Mn5Rh in P-62m, #189 was studied in DFT-r2SCAN, where its electronic density of states near the Fermi level (within about 0.2 eV) equals 1.156 states/eV per atom.

Within r2SCAN+SOC, TaW in Fd-3m is found to have a formation energy per atom of -0.06 eV/atom.

A bismuth substitutional on yttrium in Y2HfN3 in I4/mmm, #139 (1-in-10 replacement) was studied in r2SCAN+D3(BJ)-ATM+SOC, where its ΔE_sub equals 6.76 eV.

A phosphorus substitutional on antimony in Ba6PtSb2 in P31m, #157 (1-in-6 replacement) was studied in MACE-MPA-0 (machine-learned potential), where its ΔE_sub equals 0.43 eV.

the Cs2PbF6(11-20) surface in P-3m1, #164 (6.4 Å thick film) was studied in r2SCAN+SOC (remark: doubtful: it includes the strain energy of another functional's geometry), where its surface energy σ equals 0.27 J m-2.

Within DFT-PBEsol, the HfCrFeAl(110) surface in F-43m, #216 (4.3 Å thick film) is found to have a ⟨dNN⟩ of 2.452 Å, a film thickness (nucleus to nucleus) of 2.539 Å and a smallest interatomic separation of 2.378 Å.

Within MACE-MPA-0 (machine-learned potential), Sr3AlO in Pm-3m, #221 is found to have a V/N of 27.7 Å3/atom.

Within PET-OMat-S (machine-learned potential), MgScIrNi in F-43m (remark: without LO-TO splitting) is found to have a maximum zone-center phonon frequency (no LO-TO splitting) of 304 cm-1.